First-principles data

Task: estimate the the RPA on the rivals' mixture (on r2SCAN's orbitals) result for PtZnGa (P42/mmc).
Answer: energy above the rivals' mixture by the RPA 66 meV per atom

Task: estimate the the RPA on the rivals' mixture (on r2SCAN's orbitals) result for MoZrN (P4/nmm, No. 129).
Answer: energy above the rivals' mixture by the RPA 42 meV per atom